Compound	Space group	Case	Functional	Remark	Result
ScTiNi4Al2	P4/mmm	Si(Al) defect (14-fold site), 1 out of 8	r2SCAN	-	ΔE_sub 0.0 eV
Sr4Mg5La	P4/mmm	-	WC	doubtful: it includes the strain energy of another functional's geometry	enthalpy of formation -0.1 eV/atom